Calculated properties

Si$_2$CGe (P3m1, trigonal)
functional: DFT-PBE
D(E) averaged from about 0.2 eV below to about 0.2 eV above E$_F$: 0.252 states/eV per atom
Fermi velocity averaged over the Fermi surface: 5.401 10⁵ m/s

PdNiSi2 (Pmn21), (010) surface, 10.7 Å film
functional: DFT (LDA)
D(E) averaged from about 0.2 eV below to about 0.2 eV above E$_F$: 0.339 states/eV per atom

Ru$_2$WTi(110) surface (P4/mmm, tetragonal), 8.4 Å thick film
functional: DFT-PBEsol
D(E) averaged from about 0.2 eV below to about 0.2 eV above E$_F$: 0.901 states/eV per atom

IrWO$_4$(100) surface (P$\bar{4}$2$_1$m, tetragonal), 6.9 Å thick film
functional: DFT-PBEsol
D(E) averaged from about 0.2 eV below to about 0.2 eV above E$_F$: 0.369 states/eV per atom

L11 NiCu (R-3m), (10-10) surface, 5.0 Å film
functional: DFT-PBEsol
D(E) averaged from about 0.2 eV below to about 0.2 eV above E$_F$: 1.115 states/eV per atom
spin polarization near the Fermi level: -52.11 %

VSi$_2$, film with its surfaces parallel to the (001) planes, slab thickness of about 10 Å
functional: DFT (LDA)
D(E) averaged from about 0.2 eV below to about 0.2 eV above E$_F$: 0.787 states/eV per atom

C54 TiGe$_2$(001) surface, 8.8 Å thick film
functional: DFT-r2SCAN
D(E) averaged from about 0.2 eV below to about 0.2 eV above E$_F$: 0.857 states/eV per atom

InP(10$\bar{1}$0) surface (P6$_3$/mmc, hexagonal), 6.7 Å thick film
functional: DFT (LDA)
D(E) averaged from about 0.2 eV below to about 0.2 eV above E$_F$: 0.492 states/eV per atom

Cs, film with its surfaces parallel to the (110) planes, about 8 Å thick, with cadmium in place of the outermost cesium
functional: r2SCAN+D3(BJ)
D(E) averaged from about 0.2 eV below to about 0.2 eV above E$_F$: 0.959 states/eV per atom

CoNiGeSi (P21), (100) surface, 13.7 Å film
functional: DFT-PBE
D(E) averaged from about 0.2 eV below to about 0.2 eV above E$_F$: 0.456 states/eV per atom

SnVS$_4$ (P2/m, monoclinic), two-dimensional structure, thickness 1 layer
functional: DFT (LDA)
D(E) averaged from about 0.2 eV below to about 0.2 eV above E$_F$: 0.471 states/eV per atom
spin polarization near the Fermi level: 44.84 %
max. atomic spin moment m$_s$: 0.661 μ_B

MoHfP (P$\bar{6}$2m, hexagonal)
functional: DFT-PBEsol
remark: doubtful
D(E) averaged from about 0.2 eV below to about 0.2 eV above E$_F$: 0.355 states/eV per atom

SnCuAg$_2$(010) surface (Pm, monoclinic), 11.5 Å thick film
functional: DFT-PBEsol
D(E) averaged from about 0.2 eV below to about 0.2 eV above E$_F$: 0.334 states/eV per atom

PdPtSi (I$\bar{4}$m2, tetragonal)
functional: DFT-PBEsol
remark: doubtful
D(E) averaged from about 0.2 eV below to about 0.2 eV above E$_F$: 0.426 states/eV per atom
Fermi velocity averaged over the Fermi surface: 6.790 10⁵ m/s

Cu$_2$La(10$\bar{1}$1) surface (P6/mmm, hexagonal), 5.3 Å thick film
functional: DFT-PBEsol
D(E) averaged from about 0.2 eV below to about 0.2 eV above E$_F$: 0.838 states/eV per atom

Co2InSb (C2/m), (100) surface, 18.1 Å film
functional: DFT-PBEsol
D(E) averaged from about 0.2 eV below to about 0.2 eV above E$_F$: 0.898 states/eV per atom

Cu(110) surface (Fm$\bar{3}$m, cubic), 5.1 Å thick film
functional: DFT-r2SCAN
remark: doubtful
D(E) averaged from about 0.2 eV below to about 0.2 eV above E$_F$: 0.365 states/eV per atom

AuHf$_2$ (I4/mmm, tetragonal)
functional: DFT (LDA)
D(E) averaged from about 0.2 eV below to about 0.2 eV above E$_F$: 0.379 states/eV per atom
Fermi velocity averaged over the Fermi surface: 4.789 10⁵ m/s

Cu$_4$Ag$_3$Pt(11$\bar{2}$0) surface (R3m, rhombohedral), 5.4 Å thick film
functional: DFT-PBEsol
D(E) averaged from about 0.2 eV below to about 0.2 eV above E$_F$: 0.389 states/eV per atom

TaVSe$_4$(100) surface (Cmmm, orthorhombic), 8.7 Å thick film
functional: DFT-PBE
D(E) averaged from about 0.2 eV below to about 0.2 eV above E$_F$: 0.485 states/eV per atom
spin polarization near the Fermi level: 69.33 %
max. atomic spin moment m$_s$: 1.594 μ_B

Cu2Ni3Sn2 (C2/m), (001) surface, 14.5 Å film
functional: DFT (LDA)
D(E) averaged from about 0.2 eV below to about 0.2 eV above E$_F$: 0.654 states/eV per atom

WC-type NbN (P-6m2), (11-20) surface, 8.8 Å film
functional: BLYP
D(E) averaged from about 0.2 eV below to about 0.2 eV above E$_F$: 0.556 states/eV per atom

ordered Hf$_{0.75}$Zr$_{0.25}$N (C2/m, monoclinic)
functional: DFT-r2SCAN
D(E) averaged from about 0.2 eV below to about 0.2 eV above E$_F$: 0.302 states/eV per atom

Ge$_2$MnTe$_4$ (R3m, rhombohedral), two-dimensional structure, thickness 1 layer
functional: rev-vdW-DF2
D(E) averaged from about 0.2 eV below to about 0.2 eV above E$_F$: 0.448 states/eV per atom
spin polarization near the Fermi level: -19.97 %
max. atomic spin moment m$_s$: 3.063 μ_B

EuS(001) surface (Fm$\bar{3}$m, cubic), 8.6 Å thick film
functional: DFT-PBE
remark: doubtful
D(E) averaged from about 0.2 eV below to about 0.2 eV above E$_F$: 0.681 states/eV per atom
spin polarization near the Fermi level: 87.34 %

Ni$_2$B(101) surface (I4/mcm, tetragonal), 6.5 Å thick film
functional: DFT-PBE
D(E) averaged from about 0.2 eV below to about 0.2 eV above E$_F$: 0.676 states/eV per atom

Fe$_2$MnSi(110) surface (Fm$\bar{3}$m, cubic), 7.7 Å thick film
functional: DFT (LDA)
D(E) averaged from about 0.2 eV below to about 0.2 eV above E$_F$: 0.963 states/eV per atom
spin polarization near the Fermi level: 38.45 %
max. atomic spin moment m$_s$: 2.251 μ_B

body-centered cubic Mo(110) surface, 11.1 Å thick film
functional: DFT-PBEsol
D(E) averaged from about 0.2 eV below to about 0.2 eV above E$_F$: 0.819 states/eV per atom

Sn$_2$NaAs$_2$(11$\bar{2}$0) surface (R$\bar{3}$m, rhombohedral), 4.1 Å thick film
functional: DFT-r2SCAN
D(E) averaged from about 0.2 eV below to about 0.2 eV above E$_F$: 0.417 states/eV per atom

Co, (0001) film, about 8 Å thick, with Ni for the outermost Co
functional: DFT-PBE
D(E) averaged from about 0.2 eV below to about 0.2 eV above E$_F$: 1.047 states/eV per atom
spin polarization near the Fermi level: -69.09 %
max. atomic spin moment m$_s$: 1.696 μ_B

ordered Ta$_{0.5}$Nb$_{0.5}$S$_{0.25}$Se$_{1.75}$ (Cm, monoclinic), two-dimensional structure, thickness 1 layer
functional: PBE+D3(BJ)
D(E) averaged from about 0.2 eV below to about 0.2 eV above E$_F$: 0.592 states/eV per atom

SnAuNi$_2$(001) surface (Cmcm, orthorhombic), 4.3 Å thick film
functional: vdW-DF-cx
D(E) averaged from about 0.2 eV below to about 0.2 eV above E$_F$: 0.729 states/eV per atom